Simulation summary

Calculations on the Hg_{Ag} defect (8-fold site) in Ag2CuAsO4 (P1) (1 out of 10) with HSE06 yield a calculated energy of the lowest unoccupied state relative to the highest occupied state of 1.073 eV, a net magnetic moment of the simulation cell (spin only) of 1 Bohr magnetons and a maximum atom-resolved spin moment of 0.630 Bohr magnetons. With r²SCAN+D4, we obtain for InSbS (C2/m) an electron band mass of 0.20 m₀. With r2SCAN, we obtain for La substituting for Sr in Sr2Au3Al6 (P31m) (1 in 6) a mean density of states in a window of roughly ±0.4 eV centred on EF of 0.393 states/eV per atom. Calculations on Mn2Fe2Ni3 (I4mm) with PBEsol (remark: doubtful) yield a ΔHf of 0.0 eV/atom. With SevenNet-0 (machine-learned potential), we obtain for the F_{O} defect (4-fold site) in ScHf2NbO8 (C2) (1 out of 16) a substitution energy E_sub of 0.0 eV. Calculations on RuRhCo (I4mm) with BEEF-vdW yield a calculated band-gap energy of 0.0 eV. With r²SCAN+SOC, we obtain for TiNb (I4/mmm) a calculated band-gap energy of 0.0 eV. Calculations on Co2ZrSi2 (I4/mmm) with OFR2 yield a mean density of states in a window of roughly ±0.4 eV centred on EF of 0.552 states/eV per atom. With LDA, we obtain for the (10-10) surface of HfNiGe (P63mc) (14.0 Å film) (remark: doubtful: it includes the strain energy of another functional's geometry) an E_surf of 2.7 J m-2. Calculations on Ba4MnCuSi6 (Fmm2) with r2SCAN (remark: not the ground state) yield a mean density of states in a window of roughly ±0.4 eV centred on EF of 0.423 states/eV per atom, a spin polarization near EF of -24.36 %, a maximum atom-resolved spin moment of 4.047 Bohr magnetons and a mixing energy relative to Ba2CuSi3 and Ba2MnSi3 in the Fmmm structure of 7.082 meV per atom. Calculations on Ni4S(001) (P-421c) (5.0 Å thick layer) with PBEsol yield a work function φ of 5.0 eV. Calculations on Ti2Ni3Si4(11-20) (P-3m1) (5.7 Å thick layer) with HSE12s yield a mean density of states in a window of roughly ±0.2 eV centred on EF of 0.366 states/eV per atom. With HSE06, we obtain for the neutral Va_{Fe} defect in Ta2RuFe3 (P63/mmc) (supercell size: 36 atoms, reference: pure elements) (remark: doubtful: it includes the strain energy of another functional's geometry) a defect formation energy of 1.8 eV. Calculations on the Te_{Se} defect (next to 3 Zr) in ZrSn3S6Se2 (P3m1) (1 out of 6) with r²SCAN+D3(BJ) yield a lattice parameter a of 3.706 Å, a cell parameter along the c axis of 24.28 Å, an average distance from the dopant site to its 3 nearest neighbors of 2.892 Å and a lattice volume change on a per-atom basis of 1.172 %. Calculations on Cu2GeSeTe2(100) (Imm2) (8.5 Å thick layer) with HSE06 (remark: doubtful) yield a mean density of states in a window of roughly ±0.2 eV centred on EF of 0.093 states/eV per atom. With PBEsol, we obtain for MnFe2Ge (Fm-3m) a lattice parameter a of 5.614 Å, a density of 8.982 g/cm^3, a mean nearest-neighbor separation of 2.431 Å and a shortest interatomic distance of 2.431 Å. Calculations on Co3Ga2(110) (P4/mmm) (5.9 Å thick layer) with PET-OMat-S (machine-learned potential) yield an E_surf of 1.5 J m-2. Calculations on V2Ru2Ga(110) (Cmcm) (11.9 Å thick layer) with HSE06 yield a work function φ of 3.7 eV. With mBEEF, we obtain for the Sb_{Sc} defect in ScZrS (P4/nmm) (1 out of 8) a mean density of states in a window of roughly ±0.4 eV centred on EF of 0.628 states/eV per atom. Calculations on NaAuO2(100) (Cmcm) (9.0 Å thick layer) with r²SCAN+D4 yield an E_surf of 0.4 J m-2. With HSE06, we obtain for SrAu2Cu(10-10) (R-3m) (5.1 Å thick layer) a work function φ of 3.2 eV. Calculations on the Ag_{In} defect in MgAuIn (F-43m) (1 out of 16) with r2SCAN yield a lattice parameter a of 6.448 Å, an average distance from the dopant site to its 4 nearest neighbors of 2.826 Å and a lattice volume change on a per-atom basis of -0.304 %. With PBEsol, we obtain for BiGaO3 (P21/c) a calculated band-gap energy of 3.1 eV. With r²SCAN+SOC, we obtain for the neutral Va_{Ru} defect (site 1 of 3) in Ru3IrCu2Al6 (P4mm) (supercell size: 48 atoms, reference: pure elements) (remark: doubtful: it includes the strain energy of another functional's geometry) a defect formation energy of 1.5 eV.